Computed values

Formula & Symmetry & Method & Result \\
\hline
Ba2ZnAs2 & Cmc21 & HSE06 & calculated smallest direct gap 0.85 eV; calculated band gap with SOC 0.67 eV \\
Cs2Y2US6 & C2/m & HSE06 & calculated smallest direct gap 2.84 eV \\
BaLa2CoO5 & Immm & r2SCAN+U & calculated smallest direct gap 2.26 eV \\
PdGa2Br8 & C2/m & HSE06 & calculated smallest direct gap 2.77 eV; calculated band gap with SOC 2.60 eV \\